DFT results

| Crystal | Space group | Case | Functional | Remark | ΔM_tot per vacancy [μ_B] |
|---|---|---|---|---|---|
| Hg2Ag2Zr15Sb | No. 167 | neutral mercury-site vacancy (VHg) | r2SCAN+rVV10 | - | 0.07 |
| Ba3Pt7Au8 | Cmmm | neutral Pt vacancy | DFT (r2SCAN) | - | 0.00 |
| Hf3O3N2 | No. 36 | neutral hafnium-site vacancy (VHf) | DFT (r2SCAN) | - | 0.00 |
| InIr3Ca3 | No. 63 | neutral calcium-site vacancy (VCa) | DFT (r2SCAN) | - | 0.00 |
| SrLaO2(O2) | Cm | neutral Sr vacancy | DFT (r2SCAN) | - | 0.00 |
| RhEr2Si3 | No. 70 | neutral erbium-site vacancy (VEr) | r2SCAN+rVV10 | 4f moments left out | 0.00 |
| GeSi7C8 | P3m1 | neutral Si vacancy | DFT (r2SCAN) | - | 0.00 |
| FeSrGe2 | No. 11 | neutral iron-site vacancy (VFe) | DFT (r2SCAN) | - | 2.05 |
| ZnLu2Se4 | No. 166 | neutral selenium-site vacancy (VSe) | DFT (r2SCAN) | - | 0.00 |
| Sr4GeSe2 | I-42d | neutral Se vacancy | DFT (r2SCAN) | - | 0.00 |
| PdMgY2O6 | No. 14 | neutral oxygen-site vacancy (VO) | DFT (r2SCAN) | - | 0.00 |
| TlAgSe2 | Pna21 | neutral Ag vacancy | r2SCAN+rVV10 | - | 0.00 |
| SrNiO3 | C2/m | neutral O vacancy | r2SCAN+U | - | 2 |
| TiBe5N4 | No. 51 | neutral nitrogen-site vacancy (VN) | DFT (r2SCAN) | - | 1 |
| orthorhombic perovskite ZrCaO3 | - | neutral oxygen-site vacancy (VO) | DFT (r2SCAN) | - | 0.00 |
| ThSc8Ca3O16 | No. 4 | neutral oxygen-site vacancy (VO) | DFT (r2SCAN) | - | 1.03 |
| Mn8AlSi7N16 | I-4 | neutral N vacancy | DFT (r2SCAN) | - | 0.23 |
| NiThO3 | Pnma | neutral O vacancy | r2SCAN+U | - | 0.00 |
| orthorhombic perovskite ZrSrO3 | No. 62 | neutral oxygen-site vacancy (VO) | DFT (r2SCAN) | - | 0.00 |
| NiTh5O8 | P-3m1 | neutral O vacancy | DFT (r2SCAN) | - | -1.25 |
| Mg3Bi4Te9 | No. 12 | neutral magnesium-site vacancy (VMg) | r2SCAN+rVV10 | - | 0.00 |
| TaTiTlO6 | No. 14 | neutral oxygen-site vacancy (VO) | r2SCAN+U | - | 0.00 |
| stillwellite-type BaBAsO5 | - | neutral boron-site vacancy (VB) | DFT (r2SCAN) | - | 1 |
| Sr23SiO24 | No. 6 | neutral strontium-site vacancy (VSr) | DFT (r2SCAN) | - | 0.00 |